First-principles data

With transition-state theory on RPBE//r2SCAN+rVV10, we obtain for the etch step (*Si)2(*SiH)SiCl + HF(g) → (*Si)2SiClF + *SiH2 (HF breaking the Si-Si dimer bond) on Si(100)-(2×1):H with one H per dimer atom (simulation cell of 1.18 nm²) (remark: r2SCAN+rVV10 missed its lab check on barriers) a base-10 logarithm of the reaction rate in s⁻¹ per unoccupied site, starting from the gaseous reactant at 1 Torr and 25 °C of -24.9, a base-10 logarithm of the reaction rate in s⁻¹ per unoccupied site, starting from the gaseous reactant at 1 Torr and 250 °C of -12.8 and a base-10 logarithm of the reaction rate in s⁻¹ per unoccupied site, starting from the gaseous reactant at 1 Torr and 600 °C of -6.3.

With transition-state theory on rev-vdW-DF2//r2SCAN+rVV10, we obtain for the etch step (*O)2SiF2 + H(g) → (*O)SiHF2 + *O• (H• breaking the Si-O back bond, from the Si side) on amorphous SiO2 with 4.1 F per nm² (at a site with one Si that starts bonded to F at 1.56, F at 1.58, O at 1.60 and O at 1.61 Å, whose 1.60 Å bond breaks, 1.45 nm² cell) (remark: r2SCAN+rVV10 missed its lab check on barriers; a lower path may exist; one patch of a glass that a learned potential made; one site of one small amorphous model; semilocal DFT tends to lower or remove radicals' barriers; the surface is metastable, as it has a lower form) a base-10 logarithm of the reaction rate in s⁻¹ per unoccupied site, starting from the gaseous reactant at 1 Torr and 25 °C of -29.0, a base-10 logarithm of the reaction rate in s⁻¹ per unoccupied site, starting from the gaseous reactant at 1 Torr and 250 °C of -14.2 and a base-10 logarithm of the reaction rate in s⁻¹ per unoccupied site, starting from the gaseous reactant at 1 Torr and 600 °C of -6.4.